First-principles data

With r²SCAN, we obtain for Al2SiSe (space group I-42d, #122) (remark: signs depend on the cell's orientation) a nonlinear optical coefficient d14 of -42.0 pm/V.
Calculations on Tl2P2S6 (space group Immm, #71) with r²SCAN yield an average frequency weighted by the Tl partial VDOS of 33 1/cm, an average frequency weighted by the P partial VDOS of 397 1/cm and an average frequency weighted by the S partial VDOS of 225 1/cm.